At the r2SCAN level, C5 Re2 W4 in No. 160 shows a magnetic moment of 0.0 μB/atom.

At the r2SCAN level, Cd12 In12 Na5 in No. 217 shows a volume of 24 Å³/atom.

At the r2SCAN with the coupling to phonons level, Sc1 Se1 in No. 194 shows a Sommerfeld coefficient γ in r2SCAN of 4.66 mJ/(mol K²).

At the HSE06 level, Lu2Hf2O7 in C2/m shows a lattice thermal conductivity in its best direction at 300 K by the Boltzmann equation in HSE06 of 5.84 W/(m K).

At the AMSET without the carriers' screening of phonons (r2SCAN's bands fitted to HSE06's, with spin-orbit coupling) level, ordered Na₂In₀.₅Ga₁.₅BiSb₇ in No. 6 (temperature: 600, bands: hse06, carriers: electrons, doping: 19) shows a share of polar phonons in the pure crystal's scattering of electrons at 600 K of 83 %, a rate at which polar phonons scatter electrons in the pure crystal at 600 K of 55.5 per ps, a conductivity with 10¹⁹ electrons per cm³ at 600 K by AMSET of 92 S/cm and a Seebeck coefficient with 10¹⁹ electrons per cm³ at 600 K by AMSET of -360 μV/K.

At the r2SCAN+U level, Ag4 Al2 Mn1 Ni1 O8 in No. 10 (temperature: 300) (remark: without scattering by spins) shows a lattice thermal conductivity in its best direction at 300 K by the Boltzmann equation in r2SCAN+U of 29.69 W/(m K), a mean lattice thermal conductivity with one isotope of each element at 300 K by the Boltzmann equation in r2SCAN+U of 26.43 W/(m K), a lattice thermal conductivity along a at 300 K by the Boltzmann equation in r2SCAN+U of 22.72 W/(m K), a lattice thermal conductivity along b at 300 K by the Boltzmann equation in r2SCAN+U of 29.69 W/(m K) and a lattice thermal conductivity along c at 300 K by the Boltzmann equation in r2SCAN+U of 26.44 W/(m K).

According to Boltzmann equation in PET-OMat, on a structure that the potential relaxed and DFT didn't, Cs3 Mn1 O3 in No. 2 (temperature: 300) has a share of the lattice thermal conductivity that is tunnelling between modes at 300 K by the Boltzmann equation in a learned potential of 35.00 %, a share of the heat-carrying phonons' scattering that is by four-phonon collisions at 300 K by the Boltzmann equation in a learned potential of 16.0 %, a free path beyond which half of the heat is carried at 300 K by the Boltzmann equation in a learned potential of 3.5 nm, a lattice thermal conductivity along a at 300 K by the Boltzmann equation in a learned potential of 0.63 W/(m K), a lattice thermal conductivity along b at 300 K by the Boltzmann equation in a learned potential of 0.51 W/(m K) and a lattice thermal conductivity along c at 300 K by the Boltzmann equation in a learned potential of 0.53 W/(m K).

At the optB86b-vdW level, Cs1 Cu1 Nd1 Te3 in No. 36 (remark: 4f moments left out) shows a magnetic moment of 0.0 μB/atom.

At the G0W0 from r2SCAN level, Bi2 K1 Ti6 in No. 123 (start: r²SCAN) shows a lifetime of electrons at 2 eV by G0W0 of 2.9 fs, an inelastic mean free path of electrons at 2 eV by G0W0 of 0.6 nm, a lifetime of holes at 2 eV by G0W0 of 2.1 fs, an inelastic mean free path of holes at 2 eV by G0W0 of 0.5 nm and an inelastic mean free path of electrons at 5 eV by G0W0 of 0.5 nm.

At the r2SCAN level, CaMgMn2O4 in Pmn21 shows a theoretical gap's slope with the logarithm of the volume of 0.52 eV, a gap's slope with pressure of -4.7 meV per GPa, a theoretical least direct gap's slope with the logarithm of the volume of -0.63 eV and a growth of the moments for 1% more volume of 0.17 %.

According to r2SCAN+rVV10, the (031) face of Cl1 K2 Na1 Se2 Te1 in No. 38 has a surface energy of 0.4 J/m2.

According to r2SCAN, AgGeSbSe3 in P21/c has a theoretical band gap of 1.0 eV.